When Mg6PAs3 (space group R-3m) is calculated with SevenNet-0 (machine-learned potential), the elastic constant C44 is 28.67 GPa. When InGaScSb3 (space group I4mm, no. 107) is calculated with MACE-MPA-0 (machine-learned potential), the elastic constant C44 is 15.40 GPa, the Poisson's ratio (Hill average) is 0.288, the longitudinal speed of sound in a polycrystal is 3.521 km/s, the transverse speed of sound in a polycrystal is 1.922 km/s and the elastic Debye temperature is 211.4 K. When Ga-III (space group I4/mmm) is calculated with DFT-PBE, the elastic constant C44 is 8.46 GPa. When GaAlPSb (space group P3m1, no. 156) is calculated with DFT-PBE, the elastic constant C44 is 28.01 GPa.